Simulation summary

Calculations on Hf2 Mg1 O6 Zn1 [R3] ((0001)-plane biaxial strain: -2.4%) with GLLB-SC (remark: doubtful) yield a hole mass (harmonic mean over directions) of 2.212 m_e.

With DFT (PBEsol), we obtain for C4 K4 Pd1 Pt1 [P-3m1] (remark: doubtful) a hole mass (harmonic mean over directions) of 0.599 m_e.

Calculations on Al1 Ga3 N4 [P3m1] with DFT (PBEsol) yield a hole mass (harmonic mean over directions) of 0.541 m_e.

Calculations on Sr2ZrSnO6 [C2/m] with DFT (PBE) (remark: doubtful) yield a hole mass (harmonic mean over directions) of 2.125 m_e.

With SCAN, we obtain for PZT 50/50 (Pb<sub>2</sub>ZrTiO<sub>6</sub>) [Pmm2] ((001)-plane biaxial strain: +0.5%) (remark: doubtful) a hole mass (harmonic mean over directions) of 0.550 m_e.

With DFT-LDA, we obtain for chalcopyrite cadmium silicon arsenide [I-42d] a hole mass (harmonic mean over directions) of 0.111 m_e.

Calculations on Ge2 O6 Sn1 Zr1 [Fm-3m] with DFT (PBE) (remark: doubtful) yield a hole mass (harmonic mean over directions) of 1.658 m_e.

With GLLB-SC, we obtain for GaAl3P2As2 [Pm] (+1.6% uniaxial strain along [001]) a hole mass (harmonic mean over directions) of 0.302 m_e.

Calculations on C4 Hf1 Si3 [P3m1] with GFN1-xTB (tight binding) (remark: doubtful) yield a hole mass (harmonic mean over directions) of 3.560 m_e.

With PBEsol+D3(BJ), we obtain for Cd1 Hg1 Mg1 Se3 [P3m1] a hole mass (harmonic mean over directions) of 0.140 m_e.

With DFT (PBE), we obtain for Hf1 La1 Na1 O6 Sn1 [F-43m] (remark: doubtful) a hole mass (harmonic mean over directions) of 1.458 m_e.

With DFT (PBE), we obtain for Al3 As6 B2 Ga1 [Cm] (-1.5% biaxial strain in (001), no Poisson relaxation) a hole mass (harmonic mean over directions) of 0.230 m_e, an energy relative to the unstrained cell of 5.604 meV/atom and a mean in-plane stress, positive in tension of -2.953 GPa.

With DFT (PBEsol), we obtain for Hf1 O6 Pb2 Ti1 [I4mm] a hole mass (harmonic mean over directions) of 0.498 m_e.

Calculations on Hf1 O8 Si2 Zr1 [C222] with DFT (PBE) (remark: doubtful) yield a hole mass (harmonic mean over directions) of 4.887 m_e.

With DFT (PBE), we obtain for Ge3 Li1 P3 [Pmc2<sub>1</sub>] a hole mass (harmonic mean over directions) of 0.398 m_e.

Calculations on BaZnNF [P4/nmm] with PBE+D3 yield a hole mass (harmonic mean over directions) of 0.841 m_e.